Crystal; Space group; Functional; Result
Ag3HfS4; P-43m; r2SCAN+rVV10; "n(Ag 4d) per atom summed over filled states 9.7; centre of gravity of the occupied Ag 4d states with respect to the Fermi energy -3.42 eV; n(Hf 5d) per atom summed over filled states 3.0; n(S 3p) per atom summed over filled states 4.7; centre of gravity of the occupied S 3p states with respect to the Fermi energy -2.40 eV"
monoclinic RbBiZnS3; P21/m; r2SCAN+rVV10 shifted to the HSE06 gap; "direct-transition absorption onset at α = 1 × 10⁴ cm⁻¹ 3.02 eV; theoretical energy difference ΔE (absorption onset minus band gap) 0.29 eV; direct-transition absorption onset at α = 10 × 10⁴ cm⁻¹ 3.56 eV; α_dir(589 nm) 0.00 per μm; photovoltaic efficiency limit of a 0.5 μm film from direct optical transitions 3.9 %"
tetragonal SrPd2Sn2; I4/mmm; DFT (r2SCAN); "strontium 4d density of states at the Fermi energy per eV per strontium atom 0.53; palladium 4d density of states at the Fermi energy per eV per palladium atom 0.30; tin 5s density of states at the Fermi energy per eV per tin atom 0.057; tin 5p density of states at the Fermi energy per eV per tin atom 0.57"
cubic MnRhCuGa; F-43m; DFT (r2SCAN); "absorption cross section per particle volume (C_abs/V) for a small sphere immersed in water, 400 to 700 nm 16 μm²/μm³; absorption cross section per particle volume (C_abs/V) for a small sphere immersed in water, 700 to 1350 nm 5.9 μm²/μm³"
tetragonal Sr2Pt3CuZn4; P-4m2; DFT (r2SCAN); "unscreened Drude plasma frequency ħω_p 4.25 eV; smallest principal value of unscreened ħω_p 3.43 eV; first (lowest) plasmon energy 10.92 eV; negative of the ratio of the real to the imaginary part of the permittivity at 633 nm 0.58; αs (opaque sample) 34 %; VLT (10 nm film) 32 %"
monoclinic MnPS4; C2/m; r2SCAN+rVV10; theoretical energy band gap 0.00 eV
orthorhombic V6Mo5Ir; Immm; DFT (r2SCAN); "average partial charge on vanadium by Bader partitioning 0.77 e; average partial charge on molybdenum by Bader partitioning -0.54 e; average partial charge on iridium by Bader partitioning -1.94 e"
monoclinic PdAu6Al2; C2/m; DFT (r2SCAN); DOS at EF with SOC 0.26 per eV per atom